Simulation summary

Formula & Case & Method & Remark & Result \\
\hline
amorphous SiO2 with 4.1 OH per nm² & reaction [CHO2]* + Mo(CO)6 → [CHO2]Mo(CO)5* + CO at a full inhibitor layer of HCOOH (bound by HCOOH + OH* → CHO2* + H2O; 4.1 per nm²), 1.45 nm² cell, gas at 10 Pa & transition-state theory on optB88-vdW//r²SCAN+rVV10 & not checked against measurements; from a constrained structure, not a true saddle; one patch of a glass that a learned potential made; the slab has a lower form; with estimated vibrations & log10 of the net rate per site in s⁻¹ at 150 °C, for this reaction in the absence of competing ones -8.4; log10 of the net rate per site in s⁻¹ at 250 °C, for this reaction in the absence of competing ones -6.7; log10 of the net rate per site in s⁻¹ at 350 °C, for this reaction in the absence of competing ones -5.6 \\
amorphous Al2O3 with 7.2 OH per nm² & reaction O-H* + MoCl5 → O-MoCl4* + HCl at a full inhibitor layer of butyltrihydroxysilane (bound by Si(nBu)(OH)3 + OH* → SiC4H11O3* + H2O; 3.6 per nm²), less one molecule per cell,, 1.11 nm² cell, gas at 10 Pa & transition-state theory on HSE06-D3(BJ)//r²SCAN+rVV10 & not checked against measurements; a product has no bond to the surface, and might desorb; an unconfirmed saddle; one patch of a glass that a learned potential made; the reference layer relaxed to a lower form; the separated products may be too high; the slab has a lower form; with estimated vibrations & log10 of the net rate per site in s⁻¹ at 250 °C, for this reaction in the absence of competing ones 4.1; log10 of the net rate per site in s⁻¹ at 400 °C, for this reaction in the absence of competing ones 4.1; log10 of the net rate per site in s⁻¹ at 550 °C, for this reaction in the absence of competing ones 4.0 \\
amorphous Si3N4 with 4.3 NH2 and 4.3 NH per nm² & reaction C2H2N3* + H* → triazole at a full inhibitor layer of 1,2,4-triazole (bound by triazole + NH2* → C2H2N3* + NH3; 3.4 per nm²), 1.16 nm² cell & transition-state theory on optB88-vdW//r²SCAN+rVV10 & r2SCAN+rVV10 missed its lab check on layers' densities and losses; a higher saddle may lie on the way; its edge-sharing tetrahedra may be unusually reactive; one patch of a glass that a learned potential made; the loss may only thin the layer; the slab has a lower form & log10 of the net rate per site in s⁻¹ at 150 °C, for this reaction in the absence of competing ones -24.9; log10 of the net rate per site in s⁻¹ at 250 °C, for this reaction in the absence of competing ones -16.8; log10 of the net rate per site in s⁻¹ at 350 °C, for this reaction in the absence of competing ones -11.3; log10 of the net rate per site in s⁻¹ at 450 °C, for this reaction in the absence of competing ones -7.3 \\
bare Ru(0001) surface & reaction HfCp2Cl2 → C10H9Cl2Hf* + H* (by C-H scission; HfCp2Cl2 = dichlorobis(cyclopentadienyl)hafnium) at a full inhibitor layer of acetylacetone (enol) (bound by Hacac → C5H7O2* + ½ H2; 2.5 per nm²), 1.57 nm² cell, gas at 10 Pa & transition-state theory on r²SCAN+rVV10 & not checked against measurements; an unconfirmed saddle; assumes that the H is carried off; the inhibitors move aside, over an unknown barrier; with estimated vibrations & log10 of the net rate per site in s⁻¹ at 150 °C, for this reaction in the absence of competing ones -9.3; log10 of the net rate per site in s⁻¹ at 250 °C, for this reaction in the absence of competing ones -7.8; log10 of the net rate per site in s⁻¹ at 350 °C, for this reaction in the absence of competing ones -6.8 \\
bare W(110) surface & reaction Hf(NMe2)4 → C8H23HfN4* + H* (by C-H scission; Hf(NMe2)4 = tetrakis(dimethylamido)hafnium) at a full inhibitor layer of chlorotrimethylsilane (bound by SiMe3Cl → SiC3H9* + Cl*; 2.0 per nm²), less one molecule per cell,, 1.48 nm² cell, gas at 10 Pa & transition-state theory on optB88-vdW//r²SCAN+rVV10 & not checked against measurements; an unconfirmed saddle; assumes that the H is carried off; the inhibitors move aside, over an unknown barrier; with estimated vibrations & log10 of the net rate per site in s⁻¹ at 150 °C, for this reaction in the absence of competing ones 4.1; log10 of the net rate per site in s⁻¹ at 250 °C, for this reaction in the absence of competing ones 4.1; log10 of the net rate per site in s⁻¹ at 350 °C, for this reaction in the absence of competing ones 4.0 \\
TiN (100), bare & reaction PhNMe2 → C8H10N* + H* (by C-H scission, with the H going to the surface's N; PhNMe2 = N,N-dimethylaniline), 1.16 nm² cell, gas at 10 Pa & transition-state theory on optB88-vdW//r²SCAN+rVV10 & r2SCAN+rVV10 missed its lab check on sticking probabilities; the product can fall back, so it assumes a further step that takes 1 s; with estimated vibrations & log10 of the net rate per site in s⁻¹ at 150 °C, for this reaction in the absence of competing ones -14.3; log10 of the net rate per site in s⁻¹ at 250 °C, for this reaction in the absence of competing ones -13.3; log10 of the net rate per site in s⁻¹ at 350 °C, for this reaction in the absence of competing ones -13.6; log10 of the net rate per site in s⁻¹ at 450 °C, for this reaction in the absence of competing ones -13.7 \\
a-HfO₂ with an OH site density of 6.7 sites/nm² & reaction Ru(tmm)(CO)3 → Ru(tmm)(CO)2* + CO (Ru(tmm)(CO)3 = tricarbonyl(trimethylenemethane)ruthenium) at a full inhibitor layer of bis(dimethylamino)dimethylsilane (bound by SiMe2(NMe2)2 + H* → SiC4H12N* + C2H7N; 1.7 per nm²), 1.19 nm² cell, gas at 10 Pa & transition-state theory on HSE06-D3(BJ)//r²SCAN+rVV10 & not checked against measurements; one patch of a glass that a learned potential made; with estimated vibrations & log10 of the net rate per site in s⁻¹ at 150 °C, for this reaction in the absence of competing ones -17.7; log10 of the net rate per site in s⁻¹ at 250 °C, for this reaction in the absence of competing ones -14.4; log10 of the net rate per site in s⁻¹ at 350 °C, for this reaction in the absence of competing ones -12.2 \\